1. Ru(0001), with a quarter layer of O in hcp hollows (2×2), F atom (in a molecule with no bond to the surface; bonded to Cl; F-Cl 1.67 Å) of intact adsorbed ClF3, coverage 0.99 per nm²: RPBE ΔSCF on r²SCAN+rVV10 geometries (remark: its lab check passed, but had no case like this; partly dissociated, with a bond stretched by over 18%; at best metastable, as a reacted form is lower; a charge-transfer final state, so the main line may lie higher) F 1s binding energy (referenced to the Fermi level, calibrated to one measured line) 683.61 eV
2. hydroxylated (1̄11) face of monoclinic-phase HfO₂ bearing 2.3 terminal and 2.3 bridging OH groups per square nanometer, F atom (bonded to C, and to Hf of the surface) of intact adsorbed hexafluorobutadiene, adsorbate coverage of 0.76 per nm²: PBEsol ΔSCF on r²SCAN+rVV10 geometries (remark: its lab check passed, but had no case like this; a bond of the surface opens) fluorine 1s ionisation energy referred to the adsorbate-free surface's vacuum level after calibration against a single measured line 693.45 eV